bare TiN(100), tricarbonyl(trimethylenemethane)ruthenium adsorbed on a full inhibitor layer of hexafluoroacetylacetone (enol) (bound by Hhfac → C5HO2F6* + ½ H2; 2.8 per nm²), 1.78 nm² cell; transition-state theory on optB88-vdW//r2SCAN+rVV10 (remark: not checked against measurements; its electronic state is in doubt; with estimated vibrations); log10 of the rate constant for non-dissociative desorption in s⁻¹ at 150 °C 12.2
Mo(NtBu)2(NMe2)2 adsorbed on amorphous HfO2 with 6.7 OH per nm², coverage 0.42 per nm², intact; r2SCAN+rVV10 (remark: one small patch, and a learned potential made the glass; at best metastable, as a reacted form is lower in r2SCAN+rVV10); surface preparation energy (distortion to the adsorption geometry) 0.66 eV; adsorbate strain energy (distortion/interaction analysis) 1.15 eV; interaction energy of adsorbate and substrate frozen in their adsorbed geometries -3.51 eV; nonlocal dispersion contribution to the adsorption energy -1.12 eV
cleavage of the SeCl–NCO bond in gas-phase SeCl(NCO); r2SCAN-D4//ωB97X-D3(BJ) (remark: not checked against measurements); bond dissociation energy at 0 K 2.41 eV
NiAl [Pm-3m], Sn on Ni's site; RPBE on r2SCAN geometries (remark: not checked against measurements); Sn impurity formation energy, referenced to bulk Sn and bulk Ni 3.39 eV
4-atom Mo cluster on bare C54-TiSi2(001), lowest flat-lying form; r2SCAN+rVV10 (remark: the thin slab distorts; the surface is metastable, as it has a lower form); shortest Mo-Mo distance in the cluster 2.39 Å; minimum distance to surface Si atoms 2.39 Å; overall charge state of the cluster from Bader charge analysis -0.77 e; net spin magnetisation of the cluster by Hirshfeld partitioning 1.4 μB; E_adh, frozen free-cluster reference (positive = bound) 12.69 eV
amorphous SiOCN with 11% H (modelled as Si40O40N18C10H14), reaction Si-C + H2 → Si-H + H-C of one molecule with one Si-C bond, at the bond with the lowest transition state found; rev-vdW-DF2 on r2SCAN+rVV10 geometries (remark: barely checked against measurements; the glass is a bond-switching model; probably about 0.2 eV too low, to judge by coupled cluster on molecules); barrier height from the molecule's lowest-energy configuration adjacent to the bond 1.95 eV
wurtzite Al0.67Sc0.33N with La on 8.33% of the cation sites, (0001) film at 0% biaxial strain, one quasi-random Al28Sc16La4N48 cell; r2SCAN+rVV10 (remark: not checked against measurements); longitudinal sound velocity v33^D 8.19 km/s
a-InGaZnO₄ obtained at a quenching rate of 3 K ps⁻¹, O atom (bonded to 1 In, 1 Ga and 1 Zn; 3.77 Å from the defect) at interstitial H (charge -1; as H on metal; nearest metals Zn at 1.6 Å, Ga at 2.0 Å, Zn at 2.2 Å, Zn at 2.8 Å and Ga at 2.9 Å); DFT (r2SCAN) (remark: not checked against measurements; a learned potential made the glass; usually not the lowest form at this charge; without the cell's charged background, about 0.2 eV higher per unit of positive charge; with the core hole its sign may differ); initial-state O 1s core-level shift (CLS) from the mean O binding energy in the defect-free film -0.38 eV; initial-state O 1s core-level shift (CLS) from the same atom's binding energy in the pristine structure 0.01 eV
dried amorphous SiO₂ surface with strained, exposed Si and a free OH density of 1.4 nm⁻², Al atom (in C2H6Al; bonded to 2 C, and to 2 O of the surface) of reacted AlMe3 (split into C2H6Al (on O) and CH3 (on Si)), coverage 0.69 per nm²; r2SCAN ΔSCF on r2SCAN+rVV10 geometries (remark: its lab check passed, but had no case like this; one small patch, and a learned potential made the glass; the surface is metastable, as it has a lower form; its calibration, in a metal, may not carry over; other products may be lower); binding energy Eb of the aluminum 2p3/2 level with respect to the vacuum level of the surface without adsorbates (calibrated to one measured line) 79.05 eV
the gas-phase reaction Si(CH3)2(N(CH3)2)2 + HOSiH2OSiH2OH → Si(CH3)2(N(CH3)2)(OSiH2OSiH2OH) + HN(CH3)2, second reactant: a molecular model of a pair of neighbouring silanols; surface modeled: silica; r2SCAN-D4//ωB97X-D3(BJ) (remark: not checked against measurements); enthalpy of reaction at 298 K -99.6 kJ mol⁻¹
4H-SiC, Os-for-Si substitution (Os_Si), on the quasi-cubic site of Si, net spin 1 μB at charge +1 and 0 μB at charge 0, in a metastable form at charge 0; hybrid DFT (HSE06) (remark: from an extrapolated curve; such barriers missed their lab check, and real ones can be far lower); classical activation energy for hole capture at charge 0, from the CC diagram 0.77 eV
reaction 10 TaN(s) + (CH3)2NNH2(g) → 2 Ta5N6(s) + 2 CH4(g); r2SCAN+rVV10//rev-vdW-DF2 (remark: not checked against measurements); reaction energy (electronic) -3.51 eV; Gibbs reaction energy at 200 °C, all gases at 1 bar each -4.49 eV; Gibbs reaction energy at 300 °C, all gases at 1 bar each -4.64 eV; Gibbs reaction energy at 400 °C, all gases at 1 bar each -4.78 eV